Simulation summary

Formula; Case; Method; Remark; CBM energy at 0.53 of the distance from Γ to K, referenced to the top-surface vacuum level [eV]; CBM weight on layer 1 from the bottom [%]; CBM weight on layer 2 from the bottom [%]; CBM weight on layer 3 from the bottom [%]; CBM weight on layer 4 from the bottom [%]; CBM weight on layer 5 from the bottom [%]
stack of 5 WS2 monolayers arranged as AbA BaB AcA BaB AbA; sites lettered from the bottom, anions in capitals; rev-vdW-DF2 with spin-orbit coupling; not checked against measurements; -4.364; 6; 30; 27; 30; 6